Computed values

At the transition-state theory on optB88-vdW//r²SCAN+rVV10 level, the reaction [C2H3O2]* + HfCp2Me2 → Me* + [C2H3O2]Hf(C5H5)2Me* (HfCp2Me2 = bis(cyclopentadienyl)dimethylhafnium) at a full inhibitor layer of acetic acid (bound by AcOH + OH* → C2H3O2* + H2O; 6.7 per nm²) on amorphous HfO$_2$ with 6.7 OH/nm² (1.19 nm² periodic slab, gas held at 10 Pa) (remark: not checked against measurements; from a constrained structure, not a true saddle; one patch of a glass that a learned potential made; the product can fall back, so it assumes a further step that takes 1 s; with estimated vibrations) shows a base-10 logarithm of the per-site net rate in s⁻¹ at 150 °C, assuming no competing reactions of -24.7, a base-10 logarithm of the per-site net rate in s⁻¹ at 250 °C, assuming no competing reactions of -23.0 and a base-10 logarithm of the per-site net rate in s⁻¹ at 350 °C, assuming no competing reactions of -21.8.

At the transition-state theory on rev-vdW-DF2//r²SCAN+rVV10 level, the reaction O-H* + RuO4 → O-RuO3(OH)* at a full inhibitor layer of acetic acid (bound by AcOH + OH* → C2H3O2* + H2O; 3.4 per nm²), less one molecule per cell, on amorphous SiO$_2$ with 4.1 OH/nm² (1.45 nm² periodic slab, gas held at 10 Pa) (remark: not checked against measurements; one patch of a glass that a learned potential made; the product can fall back, so it assumes a further step that takes 1 s; the slab has a lower form; with estimated vibrations) shows a base-10 logarithm of the per-site net rate in s⁻¹ at 150 °C, assuming no competing reactions of -21.2, a base-10 logarithm of the per-site net rate in s⁻¹ at 250 °C, assuming no competing reactions of -19.4 and a base-10 logarithm of the per-site net rate in s⁻¹ at 350 °C, assuming no competing reactions of -18.2.

According to transition-state theory on optB88-vdW//r²SCAN+rVV10, the reaction [C4H9O3P]H* + MoOCl4 → [C4H9O3P]MoOCl3* + HCl at a full inhibitor layer of butylphosphonic acid (bound by BuPO3H2 + OH* → PC4H10O3* + H2O; 5.4 per nm²), less one molecule per cell, on amorphous Al2O3 with 7.2 OH per nm² (1.11 nm² cell, gas at 10 Pa) (remark: not checked against measurements; a chelated product may be lower; one patch of a glass that a learned potential made; the reference layer relaxed to a lower form; the slab has a lower form; with estimated vibrations) has a base-10 logarithm of the per-site net rate in s⁻¹ at 250 °C, assuming no competing reactions of -1.2, a base-10 logarithm of the per-site net rate in s⁻¹ at 400 °C, assuming no competing reactions of -1.1 and a base-10 logarithm of the per-site net rate in s⁻¹ at 550 °C, assuming no competing reactions of -1.0.

According to transition-state theory on HSE06-D3(BJ)//r²SCAN+rVV10, the reaction N-H* + HfCp2Cl2 → N-Hf(C5H5)Cl2* + CpH (HfCp2Cl2 = dichlorobis(cyclopentadienyl)hafnium) on amorphous Si3N4 with 4.3 NH2 and 4.3 NH per nm² (1.16 nm² cell, gas at 10 Pa) (remark: r2SCAN+rVV10 missed its lab check on sticking probabilities; a higher saddle may lie on the way; its edge-sharing tetrahedra may be unusually reactive; one patch of a glass that a learned potential made; the adsorbed and transition states count from slightly different forms of the surface; the slab has a lower form; with estimated vibrations) has a base-10 logarithm of the per-site net rate in s⁻¹ at 150 °C, assuming no competing reactions of -9.9, a base-10 logarithm of the per-site net rate in s⁻¹ at 250 °C, assuming no competing reactions of -8.5, a base-10 logarithm of the per-site net rate in s⁻¹ at 350 °C, assuming no competing reactions of -7.5 and a base-10 logarithm of the per-site net rate in s⁻¹ at 450 °C, assuming no competing reactions of -6.8.